NaSr3PtO6 [R-3c] by HSE06 => largest unsigned sphere-projected magnetic moment among platinum sites 0.43 Bohr magnetons, largest unsigned sphere-projected magnetic moment among oxygen sites 0.12 Bohr magnetons
Ag2HgSiSe2S2 [C2] by r2SCAN => √⟨u_a²⟩ of Ag at 298 K 0.204 Å, u_rms(Ag) along b at 298 K 0.260 Å, Ag c-axis RMS displacement at 298 K 0.234 Å, √⟨u_a²⟩ of Hg at 298 K 0.192 Å, u_rms(Hg) along b at 298 K 0.179 Å, Hg c-axis RMS displacement at 298 K 0.178 Å
Ba3IrN3 [P63/m] by r2SCAN => Vzz(Ir) 3.60 ×10²¹ V/m², ηQ(Ir) 0.00
orthorhombic K2TiO3 [Cmcm], Tm on the K site by r²SCAN with HSE06 band edges (remark: further charges may be stable; 4f levels left out) => donor level (+1/0) below Ec 0.62 eV